Computed values

When C12H12N2O2 (space group C2/c) is calculated with r2SCAN+rVV10, the electrons per atom (filled shells, N 2p) is 2.4 and the band centre from the valence band top (filled shells, N 2p) is -6.99 eV.
When BaLuAgSe2S (space group Cmcm) is calculated with r2SCAN+rVV10, the electrons per atom (filled shells, Ag 4d) is 9.8, the band centre from the valence band top (filled shells, Ag 4d) is -4.01 eV, the electrons per atom (filled shells, Ba 5p) is 6.0, the band centre from the valence band top (filled shells, Ba 5p) is -12.78 eV, the electrons per atom (filled shells, Lu 5d) is 1.9 and the electrons per atom (filled shells, Lu 4f) is 14.
We ran r2SCAN on Er5Co4Si14 (space group P21/c) and found that its electrons per atom (filled shells, Er 5d) is 2.4, its band centre from the Fermi level (filled shells, Er 5d) is -3.13 eV, its electrons per atom (filled shells, Co 3d) is 8.0, its band centre from the Fermi level (filled shells, Co 3d) is -2.22 eV, its electrons per atom (filled shells, Si 3p) is 2.8 and its band centre from the Fermi level (filled shells, Si 3p) is -3.83 eV.
We ran r2SCAN on Ca2ZnN (space group Cmcm) and found that its electrons per atom (filled shells, Zn 3d) is 10, its band centre from the Fermi level (filled shells, Zn 3d) is -7.32 eV, its electrons per atom (filled shells, N 2p) is 4.9 and its band centre from the Fermi level (filled shells, N 2p) is -1.66 eV.
When Sr2MgPd3Sb4 (space group P-4m2) is calculated with r2SCAN, the electrons per atom (filled shells, Pd 4d) is 9.4, the band centre from the Fermi level (filled shells, Pd 4d) is -3.21 eV, the electrons per atom (filled shells, Sb 5s) is 1.7, the band centre from the Fermi level (filled shells, Sb 5s) is -9.60 eV, the electrons per atom (filled shells, Sb 5p) is 4.0 and the band centre from the Fermi level (filled shells, Sb 5p) is -3.11 eV.
We ran r2SCAN+rVV10 on C16H16ClNO2S2 (space group Pc) and found that its electrons per atom (filled shells, C 2p) is 2.7, its band centre from the valence band top (filled shells, C 2p) is -5.41 eV, its electrons per atom (filled shells, H 1s) is 0.7, its band centre from the valence band top (filled shells, H 1s) is -5.65 eV, its electrons per atom (filled shells, O 2p) is 4.2 and its band centre from the valence band top (filled shells, O 2p) is -4.64 eV.
When Ni20Sn3B6 (space group Fm-3m) is calculated with r2SCAN, the electrons per atom (filled shells, Ni 3d) is 8.8, the band centre from the Fermi level (filled shells, Ni 3d) is -2.19 eV, the electrons per atom (filled shells, Sn 5s) is 1.3, the band centre from the Fermi level (filled shells, Sn 5s) is -8.97 eV, the electrons per atom (filled shells, Sn 5p) is 3.0 and the band centre from the Fermi level (filled shells, Sn 5p) is -4.68 eV.
When Mn3Fe2Ge3 (space group P6_3/mcm) is calculated with r2SCAN, the electrons per atom (filled shells, Mn 3d) is 5.7, the band centre from the Fermi level (filled shells, Mn 3d) is -2.96 eV, the electrons per atom (filled shells, Fe 3d) is 6.9, the band centre from the Fermi level (filled shells, Fe 3d) is -2.82 eV, the electrons per atom (filled shells, Ge 4s) is 1.5 and the band centre from the Fermi level (filled shells, Ge 4s) is -9.92 eV.
We ran r2SCAN on SrNb5Se8 (space group C2/m) and found that its electrons per atom (filled shells, Nb 4d) is 4.2, its band centre from the Fermi level (filled shells, Nb 4d) is -2.84 eV, its electrons per atom (filled shells, Se 4p) is 4.5 and its band centre from the Fermi level (filled shells, Se 4p) is -4.11 eV.
We ran r2SCAN on YPt2O4 (space group I4_1/a) and found that its electrons per atom (filled shells, Y 4d) is 1.1, its band centre from the Fermi level (filled shells, Y 4d) is -4.43 eV, its electrons per atom (filled shells, Pt 5d) is 8.1, its band centre from the Fermi level (filled shells, Pt 5d) is -3.02 eV, its electrons per atom (filled shells, O 2p) is 4.9 and its band centre from the Fermi level (filled shells, O 2p) is -4.21 eV.
We ran r2SCAN on SrCaRh (space group Pmma) and found that its electrons per atom (filled shells, Rh 4d) is 9.0 and its band centre from the Fermi level (filled shells, Rh 4d) is -1.54 eV.
When NiPdTe3 (space group Pm) is calculated with r2SCAN, the electrons per atom (filled shells, Te 5p) is 4.2 and the band centre from the Fermi level (filled shells, Te 5p) is -3.49 eV.